First-principles data

Compound & Symmetry & Case & Method & Result \\
\hline
Hf$_{3}$AlN & #63 & (010) slab, terminated by a half-occupied layer of Al over 2 Hf & r2SCAN & work function Φ 3.92 eV \\
La$_{3}$Gd$_{5}$O$_{12}$ & #24 & (011) slab, terminated by GdO over O, from the bulk band edges & r2SCAN & valence band maximum below the vacuum level 4.73 eV \\
Ag$_{2}$B$_{2}$SeS$_{3}$ & #5 & (001) slab, terminated by S over B, from the bulk band edges & HSE06 & valence band maximum below the vacuum level 6.31 eV \\
FeSbS & P21/c & interstitial H & r2SCAN with HSE06 band edges & donor level (+/0) above E$_{v}$ 1.27 eV; donor level (+/0) below E$_{c}$ 0.04 eV \\